Calculated properties

reaction CHNH* → HCN* + H* on η2-CuAl(001) by non-spin-polarized r2SCAN+rVV10//rev-vdW-DF2 (remark: the same calculation in rev-vdW-DF2 missed its lab check; these minima needn't be the lowest) -> forward barrier from the local minimum just before the transition state 1.879 eV, reverse barrier from the local minimum just after the transition state 0.662 eV
reaction Ir(C2H4)(Cp)* → Ir(Cp)* + C2H4* on Ir(100) by non-spin-polarized r2SCAN+rVV10//rev-vdW-DF2 (remark: the same calculation in rev-vdW-DF2 missed its lab check; these minima needn't be the lowest) -> forward barrier from the local minimum just before the transition state 0.189 eV, reverse barrier from the local minimum just after the transition state 0.681 eV